Mo (space group Im-3m), impurity-diffusion jump of one platinum atom into a neighboring molybdenum vacancy, 2.73 Å hop along (0.5, 0.5, 0.5) in fractional coordinates
functional: RPBE
remark: not checked against measurements
activation barrier for the jump: 0.76 eV

Ta (space group Im-3m), impurity-diffusion jump of one niobium atom into a neighboring tantalum vacancy, 2.86 Å hop along (0.5, 0.5, 0.5) in fractional coordinates
functional: r2SCAN meta-GGA
remark: not checked against measurements
activation barrier for the jump: 0.63 eV

Ru (space group P63/mmc), impurity-diffusion jump of one niobium atom into a neighboring ruthenium vacancy, 2.64 Å hop along (0.33, 0.67, 0.5) in fractional coordinates
functional: DFT (PBEsol)
remark: not checked against measurements
activation barrier for the jump: 1.03 eV

Au (space group Fm-3m), impurity-diffusion jump of one zirconium atom into a neighboring gold vacancy, 2.92 Å hop along (0, 0.5, 0.5) in fractional coordinates
functional: RPBE
remark: not checked against measurements; may depend on the cell's size
activation barrier for the jump: 0.96 eV